Computed values

We ran r2SCAN+rVV10 on C12H16FeN2O8 (C2/m) and found that its net magnetic moment is 0.00 μB/atom. We ran r²SCAN on monoclinic Pu3As2N2 (C2/m, No. 12) and found that its net magnetic moment is 0.00 μB/atom. When orthorhombic barium manganese selenide (Ba2MnSe4) (Pnma, No. 62) is calculated with r2SCAN+rVV10, the net magnetic moment is 0.43 μB/atom. We ran r²SCAN on Sr2CoIn3 (P63/mmc) and found that its net magnetic moment is 0.00 μB/atom. We ran r2SCAN+U on monoclinic K3Pu(PO4)2 (P2_1/m, No. 11) and found that its net magnetic moment is 0.36 μB/atom. When trigonal sodium silver ruthenium chloride (NaAgRuCl6) (P-31c, No. 163) is calculated with r²SCAN, the net magnetic moment is 0.00 μB/atom. We ran r2SCAN+rVV10 on orthorhombic europium silver tin selenide (EuAg2SnSe4) (I222, No. 23) and found that its net magnetic moment is 0.00 μB/atom. When monoclinic Mo-Co-Ir compound Mo2Co3Ir3 (Pm, No. 6) is calculated with r²SCAN, the net magnetic moment is 0.00 μB/atom. We ran r2SCAN+rVV10 on KVS2 (C2/c) and found that its net magnetic moment is 0.00 μB/atom. When BaSc(BO3)2 (C2/c) is calculated with r²SCAN, the net magnetic moment is 0.10 μB/atom. When tetragonal Ti-Nb-Ir compound Ti2NbIr (P4_2/mmc, No. 131) is calculated with r²SCAN, the net magnetic moment is 0.00 μB/atom. When monoclinic lithium silver neptunium oxide (LiAgNpO5) (C2/c, No. 15) is calculated with r²SCAN, the net magnetic moment is 0.00 μB/atom. When rhombohedral copper iron tin sulfide (Cu2FeSn3S8) (R-3m, No. 166) is calculated with r²SCAN, the net magnetic moment is 0.00 μB/atom. We ran r2SCAN+U on monoclinic sodium nickel technetium oxide (NaNiTc2O8) (C2/m, No. 12) and found that its net magnetic moment is 0.08 μB/atom. We ran r2SCAN+rVV10 on Na2Ca3PaTe6 (C2/m) and found that its net magnetic moment is 0.00 μB/atom. We ran r2SCAN+rVV10 on orthorhombic ordered FeTe0.75Se0.25 (Imm2, No. 44) and found that its net magnetic moment is 0.00 μB/atom.